DFT results

compound; case; functional; remark; surface energy (mean of both faces, relative to the crystal and free NH3 and H2O at 0 K) [J/m²]; energy relative to the bulk rock salt (Fm-3m) phase and free NH3 and H2O at 0 K [meV per cation]; energy change from the bare film (per 3 O replaced by 2 N, taking up NH3 and giving off H2O, negative if favorable) [eV]; magnitude of the difference between its faces' vacuum levels [eV]
freestanding MgO thin film with (100) surfaces and 8 cation layers derived from the Fm-3m rocksalt structure; 2×2 cell, with 1 × (3 O replaced by 2 N) on each face per 35 Å² cell; r²SCAN on r²SCAN+rVV10 geometries; not checked against measurements; 5.28; 722.2; 9.154; 0.01